Computed values

crystal & method & remark & reaction barrier measured from the adsorbed reactant [eV] \\
\hline
formation of SiOC(CH$_3$)(CHC(CH$_3$)(O))* and I* from SiIOC(CH$_3$)(CHC(CH$_3$)(O))* on the PtSi(011) surface terminated by Si atoms (axes chosen so that b < a < c) & optB88-vdW//rev-vdW-DF2 & the same calculation in rev-vdW-DF2 missed its lab check & 0.31 \\